Calculated properties

hafnium zirconate (Pc), Vac(O)-Vac(O) pair, polar orthorhombic phase, Hf and Zr in alternate (001) planes, charge +1, spin 1/2, on the O site with 1 Hf and 2 Zr at a mean 2.11 Å and the O site with 2 Hf and 2 Zr at a mean 2.19 Å, about C1 symmetry, nucleus: Zr with 5 O at 2.03 to 2.29 Å, 3.93 Å from the atom with the most spin | DD-PBE0 on HSE06 geometries (remark: the isotropic part is numerically unsure by about 3 MHz; the isotropic part lacks core polarization) | a_iso(⁹¹Zr): -19.7 MHz
freestanding HfO2 membrane with (111) faces and 5 cation layers, derived from the monoclinic P21/c polymorph, 1 O replaced by 2 F apiece on each surface per 49 Å² cell | r²SCAN+rVV10 (remark: not checked against measurements) | ⟨M–O⟩ bond length of 3-coordinated surface O atoms: 2.15 angstrom | average q_Bader of surface O bound to 3 cations: -1.33 e | ⟨M–O⟩ bond length of 4-coordinated surface O atoms: 2.19 angstrom | average q_Bader of surface O bound to 4 cations: -1.35 e
CaNi2Si2 (calcium nickel silicide) (I4/mmm), crystal structure from r2SCAN | LAK | a-axis ρ₀λ figure of merit in the constant-mean-free-path approximation: 8.74 ×10⁻¹⁶ Ω m² | ρ₀λ product along c (constant mean free path approximation): 11.5 ×10⁻¹⁶ Ω m² | resistivity scaling figure of merit ρλ (constant-λ approximation, from orientation-averaged σ): 9.49 ×10⁻¹⁶ Ω m²
gas-phase dissociative ionization e⁻ + Ru(acac)(CO) → Ru(CO) + acac⁺ (rearranged) + 2 e⁻, acac: acetylacetonato | B2GP-PLYP-D3(BJ)//ωB97X-D3(BJ) (remark: not checked against measurements) | thermochemical threshold at 0 K: 12.21 eV
monolayer penta-PdSe2 (free-standing) containing Cu_Pd | r²SCAN+rVV10 (remark: not checked against measurements) | formation energy when neutral (from fcc Cu and fcc Pd): 0.94 eV
Al(C2H5)(CH3)2···Zn(C2H5)Cl product complex formed by gas-phase ligand exchange between Al(CH3)2Cl and Zn(C2H5)2, total electron spin 0 | ωB97X-D3(BJ) | d(Al–Cl) for the bond broken by the reaction: 2.27 angstrom | aluminum-chlorine bond order from Mayer analysis for the bond that the reaction breaks: 0.63 | d(Zn–C) for the bond broken by the reaction: 3.47 angstrom | zinc-carbon bond order from Mayer analysis for the bond that the reaction breaks: 0.00 | aluminum–carbon distance for the bond that the reaction forms: 1.96 angstrom | Mayer bond index of the Al-C bond that the reaction creates: 1.03
fluorine substituting for oxygen in amorphous InGaZnO4 with a low density of 5.53 g/cm³, for EF at the conduction band minimum and ½F2 and ½O2 reservoirs, at the oxygen site formerly bound to gallium at 1.81 and 1.90 Å and indium at 2.14 Å | DD-PBE0 (remark: a learned potential made the glass; not checked against measurements; one site in one model; includes a lasting rearrangement of the glass) | E^f (q = -1): 0.07 eV
Al–Zr pair (neutral atoms, isolated), lowest state found, E(AB) − E(A) − E(B) | scalar-relativistic CCSD(T) (remark: not checked against measurements) | V(r = 0.25 Å): 6000.0 eV | V(r = 0.3 Å): 3907.1 eV | V(r = 0.35 Å): 2682.5 eV | V(r = 0.4 Å): 1927.7 eV | V(r = 0.45 Å): 1425.0 eV | V(r = 0.5 Å): 1053.8 eV
aqueous wet-etch step in which two HF together break the Mo-O bond of the MoO3 model MoO2(OH)-OMoO2OH, etchant conc. 1 M, its parts pre-associated, 3 added explicit waters, alternate to the lowest path located, metal takes up the entering group first | PBE0-D3(BJ)/SMD//B3LYP-D4 (remark: this method missed its lab check; the metal has fewer neighbors than in many solids, so may react far more easily than its film; the metal may hold too few waters; ωB97M-V's barriers on metals are below measured ones; forms with a further bridge, which can be much lower, were left out) | overall free-energy barrier ΔG‡ (25 °C, largest climb from the reactants or any earlier minimum): 27.7 kJ mol⁻¹
α-aluminium trifluoride, Si(i) | r2SCAN (remark: the spin is unsure; a lower state may be missing) | N_unpaired (q = +2): 0.0 | N_unpaired (q = 0): 0.0 | N_unpaired (q = -1): 1 | N_unpaired (q = -2): 0.0
C (Fd-3m), B on C's site next to a vacancy of C, in the lowest form on its migration path | r2SCAN (remark: the pair may not be bound; this method missed its lab check) | trace of the relaxation volume tensor for q = -2, EF at the VBM: 1.1 Å³ | relaxation volume ΔV_rel of the -2 charge state, Fermi energy at the conduction band edge: -0.5 Å³
isolated Mo adatom on Cu(100) whose top layer contains Ga at a fraction of 1/4 | transition-state theory on PBEsol with r²SCAN+rVV10's prefactor (remark: not checked against measurements; the adatom is metastable, as it's lower once it enters or rearranges the surface; the added element's arrangement is assumed; the prefactor is assumed, and may be tenfold off) | exchange rate per path with a surface atom at 25 °C: 28000 s⁻¹ | exchange rate per path with a surface atom at 100 °C: 1.1e+06 s⁻¹ | exchange rate per path with a surface atom at 250 °C: 7.4e+07 s⁻¹ | exchange rate per path with a surface atom at 400 °C: 7.6e+08 s⁻¹
Al3Sc(111) slab with one In atom substituted at the Al site 2.5 Å below its Al/Sc-terminated surface | rev-vdW-DF2 (remark: this method missed its lab check on pure metals) | E_form(In_Al) with respect to InH3(g) − 3/2 H2(g) and solid Al: -1.74 eV | E_seg (vs. equivalent site 4.9 Å deep, negative when this site is preferred): -0.05 eV
zinc-blende boron monophosphide, C(i), chemical potentials referenced to the elemental phases | HSE06 (remark: a lower state may be missing; not checked against measurements) | midgap formation energy: 5.78 eV | ground-state defect charge for EF − EV = Eg/2: 0.00 e | charge-state +1 formation energy (EF at the VB maximum): 4.84 eV | charge-state 0 formation energy (EF at the VB maximum): 5.78 eV | charge-state -1 formation energy (EF at the VB maximum): 7.42 eV
decomposition of surface-bound NHNH to surface-bound NHN and hydrogen adatom on Ni(111) | optB88-vdW//rev-vdW-DF2 (remark: the same calculation in rev-vdW-DF2 missed its lab check) | energy barrier for the surface reaction from the adsorbed initial state: 1.06 eV | TS energy vs. gas-phase reactant: -0.81 eV
the reaction SiF4* → SiF3* + F* on Si-terminated tetragonal WSi2(112) | rev-vdW-DF2 (remark: not checked against measurements) | reaction energy E_rxn, non-interacting separate adsorbates: -1.05 eV
Ru3Al2B2 (ruthenium aluminum boride) (Cmmm), after r2SCAN structural relaxation, unit cell with c < a < b | HSE06 + Boltzmann transport with a constant relaxation time (remark: the same calculation in r2SCAN missed its lab check on Hall coefficients for a constant mean free path) | ordinary low-field Hall coefficient RH for B ∥ a at 295 K (negative for electrons): 2.01 ×10⁻¹⁰ m³/C | ordinary Hall coefficient for B ∥ b and ωcτ ≪ 1 at 295 K (RH < 0 for electrons): 3.04 ×10⁻¹⁰ m³/C | ordinary weak-field Hall coefficient at 295 K with the field along the c axis (negative for electron-like carriers): 4.17 ×10⁻¹⁰ m³/C | low-field ordinary Hall constant at 295 K, averaged over field directions (positive if hole-like): 3.07 ×10⁻¹⁰ m³/C
ruthenium monoaluminide (Pm-3m), Al termination of the (100) surface, unreconstructed surface | PBEsol (remark: not checked against measurements) | E_vac − EF: 3.2 eV
wurtzite AlN with La on 16.7% of the cation sites, (0001) film at +2% biaxial strain, one quasi-random Al40La8N48 cell | r²SCAN+rVV10 (remark: this method missed its lab check) | ε∞,⊥: 5.16 | electronic dielectric constant along [0001]: 5.23
non-crystalline In–Ga–Zn oxide with [In]:[Ga]:[Zn] = 1:1:4, O atom (bonded to 4 Zn; to 1 In and 3 Zn without the defect; 3.54 Å from the defect) at an O vacancy (charge 0; the missing O was bonded to 4 Zn; nearest metals Zn at 1.5 Å, Zn at 1.8 Å, Zn at 1.9 Å, Zn at 3.2 Å and Zn at 3.3 Å) | r2SCAN (remark: such values missed their lab check; a learned potential made the glass) | ¹⁷O quadrupole coupling C_Q (eQV_zz/h): -1.48 MHz | electric field gradient asymmetry parameter: 0.34
decomposition of surface-bound CFO to surface-bound CO and fluorine adatom on Rh(111) | rev-vdW-DF2 (remark: not checked against measurements) | reaction energy E_rxn, non-interacting separate adsorbates: -0.79 eV
amorphous SiO2 with 4.1 OH per nm², HfCl4 adsorbed on a full inhibitor layer of pivalic acid (bound by tBuCOOH + OH* → C5H9O2* + H2O; 2.8 per nm²), 1.45 nm² cell | r²SCAN+rVV10 (remark: not checked against measurements; one patch of a glass that a learned potential made; the slab has a lower form) | E_ads of the molecule (negative = bound): -1.11 eV
B2H6 adsorbed on the bare (0001) facet of Co, coverage 1.19 per nm², reacted: split into B2H5 (on Co) and H (on Co), 2 B-H bonds opened | r²SCAN+rVV10 | Bader net charge of the original adsorbate: -0.93 e | change in work function on adsorption (ΔΦ): -0.32 eV | size of the Hirshfeld-partitioned spin moment on the adsorbed species: 0.05 μ_B
polar dissociation of an isolated SbH2Cl molecule to SbH2⁺ and Cl⁻ by electron impact | r²SCAN-D4//ωB97X-D3(BJ) (remark: not checked against measurements) | thermochemical threshold at 0 K: 8.50 eV